{"formula": "Si(100)-(2×1), with one H on each dimer atom", "case": "one impact of a neutral 50 eV Ar atom, incident at 55° from the normal, on a line that passes 1.07 Å from H 1.4 Å above the top and 1.85 Å from Si at the top, slab at 0 K", "xc": "r2SCAN molecular dynamics", "remark": "not checked against measurements; one trajectory, not a mean", "kinetic energy of the reflected Ar [eV]": 5.23, "share of its energy that the reflected Ar keeps [%]": 10.5, "exit angle of the reflected Ar (from the normal) [degrees]": 25, "scattering angle of the reflected Ar (from its incident direction) [degrees]": 101, "kinetic energy of the SiH2 ejected from the front [eV]": 4.67, "exit angle of the SiH2 ejected from the front (from the normal) [degrees]": 58}